First-principles data

1. gas-phase reaction PtHCl(CO)$_2$ + H$_2$ → PtH$_2$(CO)$_2$ + HCl: ωB97X-D3(BJ) Pt-H distance (new bond in the first product) 1.60 Å, Pt-H Mayer bond order (new bond in the first product) 0.85, Hirshfeld charge on the Pt in the first product 0.11 e, H-Cl distance (new bond in the second product) 1.28 Å, H-Cl Mayer bond order (new bond in the second product) 0.99